{"compound": "Zr2NbCo2", "space_group": "Immm, no. 71", "system": "(001)-plane biaxial strain: +3.6%, cell clamped out of plane", "method": "PBEsol", "N(E) within ~0.2 eV of EF [states/eV per atom]": 0.938, "total energy per atom referenced to zero strain [meV per atom]": 48.90, "half-trace of the in-plane stress tensor (compression negative) [GPa]": 12.21}
{"compound": "MgYCu2", "space_group": "Fm-3m, no. 225", "system": "with the lattice vectors of MgScCu2", "method": "TM", "N(E) within ~0.2 eV of EF [states/eV per atom]": 0.749, "Fermi-surface average of vF [10⁵ m/s]": 4.586}
{"compound": "V2ZrTiN4", "space_group": "Cmmm, no. 65", "method": "PBEsol", "remark": "not the ground state; doubtful", "N(E) within ~0.2 eV of EF [states/eV per atom]": 0.668, "Hill-averaged shear modulus GH [GPa]": 172.2, "VRH Young's modulus [GPa]": 434.0, "polycrystalline Poisson's ratio ν (Hill average)": 0.260, "longitudinal sound speed in the polycrystalline material [km s⁻¹]": 9.084, "shear sound speed (polycrystalline) [km s⁻¹]": 5.171}
{"compound": "PdB", "space_group": "I4/mmm", "method": "r²SCAN", "N(E) within ~0.2 eV of EF [states/eV per atom]": 0.260, "Fermi-surface average of vF [10⁵ m/s]": 4.856, "direction-averaged Drude plasma frequency [eV]": 3.964, "ab-plane unscreened plasma frequency [eV]": 4.467, "ħω_p,c [eV]": 2.688, "ρ0λ averaged over transport directions [10⁻¹⁶ Ω m²]": 19.88}
{"compound": "SrMgAgSn2", "space_group": "I-4m2, no. 119", "method": "AM05", "N(E) within ~0.2 eV of EF [states/eV per atom]": 0.219, "Hill-averaged shear modulus GH [GPa]": 26.88, "VRH Young's modulus [GPa]": 68.62, "C11 [GPa]": 83.78, "C12 [GPa]": 30.21, "C13 [GPa]": 34.26}
{"compound": "ZrTaRu", "space_group": "I4mm, no. 107", "method": "PBEsol", "N(E) within ~0.2 eV of EF [states/eV per atom]": 0.402, "Fermi-surface average of vF [10⁵ m/s]": 5.682, "Hill-averaged shear modulus GH [GPa]": 92.41, "VRH Young's modulus [GPa]": 240.0, "C11 [GPa]": 351.5, "C12 [GPa]": 127.2}
{"compound": "HfTiLi2", "space_group": "P4mm", "method": "r²SCAN", "N(E) within ~0.2 eV of EF [states/eV per atom]": 0.622, "Fermi-surface average of vF [10⁵ m/s]": 3.275, "direction-averaged Drude plasma frequency [eV]": 3.479, "ab-plane unscreened plasma frequency [eV]": 3.503, "ħω_p,c [eV]": 3.430, "ρ0λ averaged over transport directions [10⁻¹⁶ Ω m²]": 17.45}
{"compound": "CsRbV2P4", "space_group": "F-43m, no. 216", "method": "HSE06", "N(E) within ~0.2 eV of EF [states/eV per atom]": 0.354}
{"compound": "Ni4Au", "space_group": "R-3m, no. 166", "system": "external pressure of 4 GPa", "method": "HSE06", "remark": "doubtful: the cell isn't fully relaxed", "N(E) within ~0.2 eV of EF [states/eV per atom]": 0.456, "spin polarization ratio near the Fermi energy [%]": -51.74, "largest atomic spin magnetic moment [μB]": 1.048}
{"compound": "CrAs2", "space_group": "C2/m, no. 12", "system": "ε_[001] = +1.5%, uniaxial", "method": "PBEsol", "N(E) within ~0.2 eV of EF [states/eV per atom]": 0.415, "total energy per atom referenced to zero strain [meV per atom]": 2.253, "σ_uniaxial (tensile > 0) [GPa]": 3.450}
{"compound": "Ta2MoLi", "space_group": "P4/mmm, no. 123", "system": "with the lattice vectors of Ta2MoZn", "method": "SG4", "N(E) within ~0.2 eV of EF [states/eV per atom]": 0.820, "Fermi-surface average of vF [10⁵ m/s]": 3.663}
{"compound": "WRuAl2", "space_group": "P4/mmm, no. 123", "method": "MS2", "N(E) within ~0.2 eV of EF [states/eV per atom]": 0.706, "Fermi-surface average of vF [10⁵ m/s]": 4.678}
{"compound": "Nb3WB4", "space_group": "Cm, no. 8", "method": "HISS", "N(E) within ~0.2 eV of EF [states/eV per atom]": 0.206}
{"compound": "Cs2ZnF5", "space_group": "P4/mmm, no. 123", "method": "r²SCAN", "remark": "doubtful: the average over energy may be far from the value at the Fermi level itself, and can even change the other way", "N(E) within ~0.2 eV of EF [states/eV per atom]": 0.866}
{"compound": "Lu2Mn3NiGa4", "space_group": "C222, no. 21", "method": "HSE06", "remark": "not the ground state", "N(E) within ~0.2 eV of EF [states/eV per atom]": 0.419, "spin polarization ratio near the Fermi energy [%]": 20.98, "largest atomic spin magnetic moment [μB]": 4.227}
{"compound": "MnCoNi4", "space_group": "Pmm2", "system": "at 10 GPa", "method": "PBEsol", "N(E) within ~0.2 eV of EF [states/eV per atom]": 1.429, "spin polarization ratio near the Fermi energy [%]": -4.83, "largest atomic spin magnetic moment [μB]": 1.630}
{"compound": "SrMgAgAl2", "space_group": "Imm2, no. 44", "method": "LDA", "N(E) within ~0.2 eV of EF [states/eV per atom]": 0.517}
{"compound": "CrNi4", "space_group": "I4/m, no. 87", "system": "with the lattice vectors of WNi4", "method": "TM", "N(E) within ~0.2 eV of EF [states/eV per atom]": 1.399}
{"compound": "HfSi7", "space_group": "Fm-3m, no. 225", "method": "HSE06", "N(E) within ~0.2 eV of EF [states/eV per atom]": 0.352}
{"compound": "ScMoB2", "space_group": "Amm2, no. 38", "method": "N12", "N(E) within ~0.2 eV of EF [states/eV per atom]": 0.385, "Fermi-surface average of vF [10⁵ m/s]": 4.177}
{"compound": "Zr4PdHg", "space_group": "P4/mmm, no. 123", "method": "r²SCAN", "N(E) within ~0.2 eV of EF [states/eV per atom]": 0.732}
{"compound": "Sr2CuO4", "space_group": "I4/mmm", "system": "at 16 GPa", "method": "SCAN+rVV10", "N(E) within ~0.2 eV of EF [states/eV per atom]": 0.191}
{"compound": "CoPt3Ni4", "space_group": "P4/mmm, no. 123", "method": "PBEsol", "N(E) within ~0.2 eV of EF [states/eV per atom]": 1.419, "spin polarization ratio near the Fermi energy [%]": -55.65, "Hill-averaged shear modulus GH [GPa]": 104.2, "VRH Young's modulus [GPa]": 274.1, "C11 [GPa]": 413.7, "C12 [GPa]": 150.7}
{"compound": "Zr2AlN", "space_group": "R-3m, no. 166", "method": "HSE06", "N(E) within ~0.2 eV of EF [states/eV per atom]": 0.307, "Fermi-surface average of vF [10⁵ m/s]": 5.672}